Simulation summary

crystal; space group; functional; remark; result
BaRh2Sn; R-3m; r²SCAN; metallic, and in good metals electrons carry most of the heat; "electronic thermal conductivity by Wiedemann Franz at 300 K 19 W/(m K); bulk over shear modulus 2.29; longitudinal sound speed 3.67 km/s; transverse sound speed 1.93 km/s; mean sound speed 2.16 km/s; Debye temperature 219 K; minimum lattice thermal conductivity 0.49 W/(m K)"
Zn2Mn; #141; r²SCAN; metallic, and in good metals electrons carry most of the heat; "electronic thermal conductivity by Wiedemann Franz at 300 K (PBEsol) 37 W/(m K); bulk over shear modulus 1.75; longitudinal sound speed 4.58 km/s; transverse sound speed 2.61 km/s; mean sound speed 2.90 km/s; Debye temperature 359 K; minimum lattice thermal conductivity 0.94 W/(m K)"